When the Si-terminated Mo₃Si(110) surface with one Si atom at 3.2 Å depth replaced by O (O relaxes off the site) is calculated with r²SCAN+rVV10 on rescaled rev-vdW-DF2 geometries (remark: the same calculation in rev-vdW-DF2 missed its lab check on pure metals), the energy to replace one silicon atom with oxygen, using gaseous H₂O minus H₂ as the source and solid silicon as the sink is 4.12 eV. We ran optB86b-vdW on r²SCAN geometries on zinc diffusion by exchange with a vacancy in RuAl (Pm3̄m) (on Al's site, paired with a vacancy of Al, rich limits set by the pure elements or spontaneous vacancies, ignoring other compounds) (remark: the same calculation in r2SCAN missed its lab check; a structure wasn't relaxed in its final electronic state; an upper bound; the vacancy wasn't relaxed in its final electronic state; diffusion in real samples may be far faster) and found that its activation energy for diffusion including vacancy formation in the ruthenium-rich limit is 5.34 eV and its activation energy for diffusion including vacancy formation in the aluminum-rich limit is 6.60 eV. When germanium replacing nitrogen in β-Si₃N₄ (on the N site with 3 Si neighbours at a mean 1.74 Å, net spin 0 μB at charge +3 and 1 μB at charge +2, in a metastable form at charge +2) is calculated with r2SCAN (remark: it has rearranged away from the named sites; one charge is never the lowest (negative U); such energies were too low in their lab check), the Eem^vert (e⁻ capture, initial q = +3) is 3.43 eV and the vertical photoionization energy for hole emission from charge state +3 is 1.56 eV. When the etch step (*O)2SiF2 + HF(g) + HF(g) → (*O)SiF3 + *OH + HF(g) (HF breaking the Si-O back bond, with a second HF as the proton's relay) on hydroxylated α-quartz SiO₂(0001) surface with a geminal silanol density of 9.7 OH/nm² (1.44 nm² cell) is calculated with ωB97M-V//r²SCAN+rVV10 (remark: not checked against measurements; a better way to the gas may need less), the E_des(product) is 0.35 eV. When rocksalt-structured ZnO with 4.17% of its cation sites taken by Li and 4.17% by In (stress-free, one quasi-random Zn44Li2In2O48 cell) is calculated with r2SCAN (remark: not checked against measurements), the a lattice parameter is 4.280 Å. When the O-site N dopant in amorphous InGaZnO (In/Ga/Zn = 5/1/3) (at an O site originally bonded to Ga at 1.79 Å, Zn at 1.88 Å, In at 2.10 Å) is calculated with DD-PBE0 (remark: a learned potential made the glass; not checked against measurements, and a related check on crystals missed; one site in one model), the energy of the oxygen vacancy filling reaction with half a molecule of N₂ (defect charge 0 unfilled and -1 filled, Fermi level at the conduction band minimum, negative if favoured) is 1.32 eV and the energy of the oxygen vacancy filling reaction with half a molecule of N₂ (defect charge +2 unfilled and -1 filled, Fermi level at the conduction band minimum, negative if favoured) is 1.37 eV. When the gas-phase dissociative electron attachment e⁻ + ZrS → Zr⁻ + S is calculated with ωB97M-V//ωB97X-D3(BJ) (remark: not checked against measurements; a ground state's spin is unsure; spin-contaminated; an atom's spin-orbit lowering may be too small), the reaction threshold energy from thermochemistry at 0 K is 5.16 eV. When the reaction MoCl2* → MoCl* + Cl* on Mo(111) is calculated with harmonic transition-state theory on optB88-vdW//rev-vdW-DF2 (remark: the same calculation in rev-vdW-DF2 missed its lab check on barriers), the lg(k_fwd/s⁻¹) at 200 °C is 10.2, the lg(k_fwd/s⁻¹) at 300 °C is 10.6, the lg(k_fwd/s⁻¹) at 400 °C is 10.9 and the log10 of the reverse reaction rate per site in s⁻¹ at unit coverages and 300 °C is 9.8.